| Crystal | Space group | Functional | Bulk modulus [GPa] |
|---|---|---|---|
| CoZn₄ | #87 | r²SCAN | 121 |
| V10Ge3Si3 | Fmm2 | GGA-PBEsol | 199 |